Calculations on Ti₂PdNiZn₂In₂ [P4̄m2] with PET-OMat-S (machine-learned potential) (remark: without LO-TO splitting) yield an ω_max(Γ) of 240 cm^-1.

Calculations on Li₂TlPO₄ [I4̄2m] (under uniaxial strain of -0.5% in the [100] direction) with r²SCAN (remark: without LO-TO splitting) yield an ω_max(Γ) of 984 cm^-1.